Simulation summary

With PET-OMat-S (machine-learned potential), we obtain for Ni<sub>3</sub>Se<sub>4</sub> (trinickel tetraselenide) (space group Fd-3m) (+1% equibiaxial strain in (001)) a strain energy of 1.208 meV/atom and a mean biaxial stress (tension positive) of 1.066 GPa.